DFT results

Compound	Symmetry	Case	Method	Remark	Result
CaNiPt3O8	R-3m	neutral Ca antisite on the Pt site, supercell of 26 atoms	PBEsol+DMFT	-	largest lasting moment of a d shell in the paramagnet 1.891 μB; largest instantaneous moment of a d shell 1.920 μB
CuMnNiGeO6	R3	-	PBEsol+DMFT	not the ground state	largest lasting moment of a d shell in the paramagnet 2.980 μB; largest instantaneous moment of a d shell 3.162 μB
rock-salt titanium(III) nitride	-	substitutional Al on the Ti site, site fraction 1/16	PBEsol+DMFT	-	largest lasting moment of a d shell in the paramagnet 0.102 μB; largest instantaneous moment of a d shell 1.444 μB
Rb2LiCrBr6 (10-10) surface	P-3m1	6.3 Å slab	PBEsol+DMFT	-	largest lasting moment of a d shell in the paramagnet 3.162 μB; largest instantaneous moment of a d shell 3.331 μB
VMnCoSi	F-43m	substitutional Ti on the vanadium site, site fraction 1/8	PBEsol+DMFT	-	largest lasting moment of a d shell in the paramagnet 0.523 μB; largest instantaneous moment of a d shell 1.828 μB
AgCoF4	Cmmm	(010) surface, 10.9 Å film	PBEsol+DMFT	not the ground state	largest lasting moment of a d shell in the paramagnet 2.837 μB; largest instantaneous moment of a d shell 2.866 μB
Fe15Co	Pm-3m	-	PBEsol+DMFT	-	largest lasting moment of a d shell in the paramagnet 2.020 μB; largest instantaneous moment of a d shell 2.469 μB
DyMn2Ge2 (100) surface	I4/mmm	7.8 Å slab	PBEsol+DMFT	-	largest lasting moment of a d shell in the paramagnet 3.014 μB; largest instantaneous moment of a d shell 3.274 μB
rhombohedral germanium(II) telluride	-	substitutional Fe on the Ge site, dopant: Fe, 12.5%	PBEsol+DMFT	-	largest lasting moment of a d shell in the paramagnet 3.864 μB; largest instantaneous moment of a d shell 3.896 μB
Cu3Sn	P63/mmc	Ni substituting for Cu, 1 in 18	PBEsol+DMFT	-	largest lasting moment of a d shell in the paramagnet 0.067 μB; largest instantaneous moment of a d shell 0.941 μB
Mn6Ge2P	P-62m	-	PBEsol+DMFT	-	largest lasting moment of a d shell in the paramagnet 2.591 μB; largest instantaneous moment of a d shell 2.979 μB
Ta4Mo3	C2/m	-	PBEsol+DMFT	-	largest lasting moment of a d shell in the paramagnet 0.058 μB; largest instantaneous moment of a d shell 1.725 μB; mass enhancement of the quasiparticles 1.036